Computed values

We ran HSEsol on a nanosheet of PbSe (under an in-plane biaxial strain of -1.2%) and found that its calculated band gap is 1.69 eV.

We ran rev-vdW-DF2 on ordered CoGe0.5Si0.5 (P2_1) and found that its calculated band gap is 0.00 eV.

We ran PBEsol on ordered Hg0.5Cd0.5S0.75Se0.25 (P3m1) and found that its calculated band gap is 0.00 eV.

When CdMoO6Te (P-42_1m) ((001) in-plane biaxial strain of +2.4%) is calculated with r2SCAN+rVV10, the calculated band gap is 3.41 eV. When unstrained CdMoO6Te (tetragonal, P-421m) is measured, the band gap is 3.59 eV.

When B2CoNi2Pt (Fmm2) (fixed FeCoNi2B2 cell) is calculated with rVV10, the calculated band gap is 0.00 eV.

When MnO4S (Cmcm) ((100) in-plane biaxial strain of -0.75%) is calculated with LDA, the calculated band gap is 1.49 eV.

When ErPt5 (P6/mmm) (uniaxial strain ε = -0.8% along [11-20]) is calculated with PBEsol, the calculated band gap is 0.00 eV.

When Zn3Sb2P4 (P-43m) is calculated with rVV10, the calculated band gap is 0.00 eV.

When a nanosheet of MoS2 is calculated with PBE, the calculated band gap is 1.68 eV.

When Al6CuPt2 (I4/mmm) ((001) in-plane biaxial strain of -0.75%) is calculated with PBE, the calculated band gap is 0.00 eV.

We ran HSE06 on HfMg2O6Si (R3) (fixed Mg2TiSiO6 cell) and found that its calculated band gap is 6.93 eV.

We ran HSE06 on PtSe6Sn2 (P-3m1) (fixed Sn2PtS6 cell) (remark: doubtful: the gap is so narrow that the bands may be crossed or inverted) and found that its calculated band gap is 0.10 eV.